Calculated properties

Crystal	Space group	System	Functional	Remark	Result
Ga3AlP4	P-43m	interstitial Mn, an ordered alloy	r2SCAN with HSE06 band edges	a lower state may be missing	zero phonon line (hole capture at charge +1) 1.19 eV; relaxation energy (hole capture at charge +1) 0.16 eV; mean phonon energy (hole capture at charge +1) 31 meV; lower bound on the Huang Rhys factor (hole capture at charge +1) 5.1; classical barrier to nonradiative capture (hole capture at charge +1) 1.66 eV; emission width at 300 K (hole capture at charge +1) 0.23 eV
alpha-quartz GeO$_2$	-	substitutional Au impurity at the Ge site (Au$_\text{Ge}$)	DD-RSH-CAM	-	zero phonon line (electron capture at charge 0) 4.49 eV; relaxation energy (electron capture at charge 0) 1.06 eV; mean phonon energy (electron capture at charge 0) 69 meV; lower bound on the Huang Rhys factor (electron capture at charge 0) 15.4; classical barrier to nonradiative capture (electron capture at charge 0) 2.79 eV; emission peak if radiative (electron capture at charge 0) 3.44 eV
GaAl3P4	P-43m	Sb on Al's site, an ordered alloy	r2SCAN with HSE06 band edges	-	zero phonon line (hole capture at charge +1) 1.20 eV; relaxation energy (hole capture at charge +1) 0.23 eV; mean phonon energy (hole capture at charge +1) 39 meV; lower bound on the Huang Rhys factor (hole capture at charge +1) 6.0; classical barrier to nonradiative capture (hole capture at charge +1) 0.99 eV; emission width at 300 K (hole capture at charge +1) 0.28 eV
AlInP$_2$	P$\bar{4}$m2, no. 115	substitutional Hf impurity at the Al site (Hf$_\text{Al}$)	HSE	this method missed its lab check on levels	zero phonon line (hole capture at charge 0) 1.74 eV; relaxation energy (hole capture at charge 0) 0.13 eV; emission peak if radiative (hole capture at charge 0) 1.61 eV; emission width at 300 K (hole capture at charge 0) 0.19 eV
alpha-MoO3	Pnma	Se on O's site, on the 4c site with 1 Mo neighbours at a mean 1.67 Å	r2SCAN+rVV10 with HSE06 band edges	not converged with the cell's size; an unsure finite-size correction; a lower state may be missing	zero phonon line (electron capture at charge +6) 1.64 eV; relaxation energy (electron capture at charge +6) 0.31 eV; mean phonon energy (electron capture at charge +6) 62 meV; lower bound on the Huang Rhys factor (electron capture at charge +6) 5.0; classical barrier to nonradiative capture (electron capture at charge +6) 1.40 eV; emission width at 300 K (electron capture at charge +6) 0.36 eV
zinc-blende GeSi	F$\bar{4}$3m, no. 216	substitutional Ta impurity at the Si site (Ta$_\text{Si}$)	r2SCAN with HSE06 band edges	-	zero phonon line (hole capture at charge -1) 0.67 eV; relaxation energy (hole capture at charge -1) 0.08 eV; emission width at 300 K (hole capture at charge -1) 0.15 eV
CN$_4$Si$_2$	Aea2, no. 41	substitutional vanadium impurity at the Si site	r2SCAN with HSE06 band edges	this method missed its lab check on levels	zero phonon line (hole capture at charge -1) 3.10 eV; relaxation energy (hole capture at charge -1) 0.80 eV; mean phonon energy (hole capture at charge -1) 109 meV; lower bound on the Huang Rhys factor (hole capture at charge -1) 7.4; classical barrier to nonradiative capture (hole capture at charge -1) 1.65 eV; emission width at 300 K (hole capture at charge -1) 0.70 eV
luzonite AlAs$_4$Ga$_3$	-	substitutional vanadium impurity at the Al site, alloy with ordered site occupancies	DD-RSH-CAM	this method missed its lab check on levels	zero phonon line (hole capture at charge -1) 1.25 eV; relaxation energy (hole capture at charge -1) 0.21 eV; mean phonon energy (hole capture at charge -1) 23 meV; lower bound on the Huang Rhys factor (hole capture at charge -1) 9.2; classical barrier to nonradiative capture (hole capture at charge -1) 1.29 eV; emission peak if radiative (hole capture at charge -1) 1.04 eV
Al2SbAs	P-4m2	interstitial P, an ordered alloy	DD-RSH-CAM	a lower state may be missing; this method missed its lab check on levels	zero phonon line (hole capture at charge -1) 0.77 eV; relaxation energy (hole capture at charge -1) 0.28 eV; mean phonon energy (hole capture at charge -1) 23 meV; lower bound on the Huang Rhys factor (hole capture at charge -1) 11.9; classical barrier to nonradiative capture (hole capture at charge -1) 0.21 eV; emission peak if radiative (hole capture at charge -1) 0.49 eV
BN	F-43m	Pt on B's site	DD-RSH-CAM	-	zero phonon line (hole capture at charge -1) 4.05 eV; relaxation energy (hole capture at charge -1) 0.53 eV; mean phonon energy (hole capture at charge -1) 119 meV; lower bound on the Huang Rhys factor (hole capture at charge -1) 4.4; classical barrier to nonradiative capture (hole capture at charge -1) 5.84 eV; emission peak if radiative (hole capture at charge -1) 3.52 eV
Al$_8$As$_7$Sb	F$\bar{4}$3m, no. 216	interstitial Pd (Pd$_\text{i}$), alloy with ordered site occupancies	r2SCAN with HSE06 band edges	a lower state may be missing	zero phonon line (electron capture at charge +1) 1.35 eV; relaxation energy (electron capture at charge +1) 0.17 eV; emission width at 300 K (electron capture at charge +1) 0.24 eV
MgSe$_4$Zn$_3$	P$\bar{4}$3m, no. 215	substitutional vanadium impurity at the Zn site, alloy with ordered site occupancies	r2SCAN with HSE06 band edges	this method missed its lab check on levels	zero phonon line (hole capture at charge 0) 1.61 eV; relaxation energy (hole capture at charge 0) 0.43 eV; mean phonon energy (hole capture at charge 0) 24 meV; lower bound on the Huang Rhys factor (hole capture at charge 0) 18.1; classical barrier to nonradiative capture (hole capture at charge 0) 0.81 eV; emission width at 300 K (hole capture at charge 0) 0.36 eV
Al$_3$As$_4$In	P$\bar{4}$3m, no. 215	substitutional Ta impurity at the Al site (Ta$_\text{Al}$), alloy with ordered site occupancies	DD-RSH-CAM	-	zero phonon line (electron capture at charge +1) 1.22 eV; relaxation energy (electron capture at charge +1) 0.12 eV; mean phonon energy (electron capture at charge +1) 30 meV; lower bound on the Huang Rhys factor (electron capture at charge +1) 3.9; classical barrier to nonradiative capture (electron capture at charge +1) 2.52 eV; emission peak if radiative (electron capture at charge +1) 1.10 eV
AlAs$_8$Ga$_7$	F$\bar{4}$3m, no. 216	substitutional Pd impurity at the Al site (Pd$_\text{Al}$), alloy with ordered site occupancies	r2SCAN with HSE06 band edges	-	zero phonon line (electron capture at charge 0) 0.79 eV; relaxation energy (electron capture at charge 0) 0.08 eV; emission width at 300 K (electron capture at charge 0) 0.15 eV
2H-MoSe$_2$	-	substitutional Ce impurity at the Mo site (Ce$_\text{Mo}$)	r2SCAN+rVV10 with HSE06 band edges	not checked against measurements	zero phonon line (hole capture at charge -2) 0.72 eV; relaxation energy (hole capture at charge -2) 0.04 eV; emission width at 300 K (hole capture at charge -2) 0.10 eV
HfSiO4	I41/amd	Be on Hf's site	r2SCAN with HSE06 band edges + a polaron self-interaction correction	-	zero phonon line (electron capture at charge -1) 5.25 eV; relaxation energy (electron capture at charge -1) 1.31 eV; mean phonon energy (electron capture at charge -1) 81 meV; lower bound on the Huang Rhys factor (electron capture at charge -1) 16.3; classical barrier to nonradiative capture (electron capture at charge -1) 2.95 eV; emission width at 300 K (electron capture at charge -1) 0.80 eV